Computed values

PBE+D3(BJ) gives P_Te (site 1 of 4) in TiPd₂Te₄Se₂ (P3m1) (1 in 16) a substitution energy of 0.6 eV. r²SCAN gives Mg_In (site 1 of 4) in In₄AlAsSb₄ (Cm) (1 in 12) a substitution energy of 0.2 eV. MACE-MPA-0 (machine-learned potential) predicts that Sn_Ti in Ti₂HfCN₂ (I4/mmm) (1 in 10) has a substitution energy of 5.5 eV. MACE-MPA-0+D3(BJ) (machine-learned potential) gives S_N (next to 2 Al and 4 Ga) in Al₂GaN₃ (I4/mmm) (1 in 15) a substitution energy of 2.8 eV. PET-OMat-S+D3(BJ) (machine-learned potential) gives As_Se (site 2 of 2) in In₄TeSe₂S (P3m1) (1 in 8) a substitution energy of 1.4 eV. r²SCAN predicts that Cd substituting for Sc in zinc-blende ScN (F-43m) (1 in 16) has a substitution energy of 6.0 eV. GGA-PBEsol gives Ta_Nb in a sheet of NbWS₄ (1 in 6) a substitution energy of 0.0 eV. GGA-PBEsol predicts that Sc_Zr (site 1 of 2) in a sheet of HfZr₂TaS₈ (1 in 4) has a substitution energy of -0.4 eV. LDA gives Ag_Cd in CdZnS₂ (P4̄m2) (1 in 8) a substitution energy of 1.7 eV. PBE+D4 predicts that Si_Al (site 1 of 4) in CuAl₇ (C2/m) (1 in 21) (remark: doubtful: the cell isn't fully relaxed) has a substitution energy of 0.3 eV. rev-vdW-DF2 gives a vanadium atom occupying a W lattice site (site 3 of 4) in WMo (Pmm2) (1 in 16) (remark: doubtful: it includes the strain energy of another functional's geometry) a substitution energy of -0.5 eV. PBE+D3 predicts that Si_In in InGaAl₂O₆ (R3) (1 in 4) (remark: doubtful: it includes the strain energy of another functional's geometry) has a substitution energy of -0.3 eV.